## a Si vacancy near the interface of pseudomorphic Si0.5Ge0.5 on Si(001), 0.7 Å into the Si from interface 1, at a site bonded to 1 Ge + 3 Si
HSE06 results
remark: one site in one model; one charge is only metastable; a nearby site is lower; a lower state of another sort isn't counted; this method missed its lab check
vertical CTL from q = +1 to q = 0 with respect to the Si0.5Ge0.5 VBM: -0.19 eV
relaxation energy after the vertical transition from charge +1 to 0: 0.11 eV
1D configuration coordinate offset ΔQ, charge states +1/0: 4.9 amu^½ Å